An O atom (bonded to 1 In and 3 Zn; 3.34 Å from the defect) at interstitial H (charge -1; as a hydroxyl; nearest metals In at 2.6 Å, Zn at 2.7 Å, In at 2.7 Å, Ga at 3.0 Å and Ga at 3.1 Å) in underdense amorphous InGaZnO<sub>4</sub> of density 4.75 g/cm³ was studied in DFT-r2SCAN (remark: not checked against measurements; a learned potential made the glass; metals trap two of the electrons, and in HSE06 such forms are almost never as stable as charge +1; without the cell's charged background, about 0.2 eV higher per unit of positive charge; with the core hole its sign may differ), where its initial-state O 1s binding-energy shift (relative to its element's mean in the defect-free film) equals 0.14 eV and its initial-state O 1s binding-energy shift (relative to the same atom without the defect) equals -0.03 eV.